{"compound": "Pd5IrTe12", "space_group": "C2/m", "method": "r2SCAN+rVV10", "Pd-4d N(EF) per eV per Pd atom": 0.25, "Ir-5d N(EF) per eV per Ir atom": 0.29, "Te-5s N(EF) per eV per Te atom": 0.019, "Te-5p N(EF) per eV per Te atom": 0.41}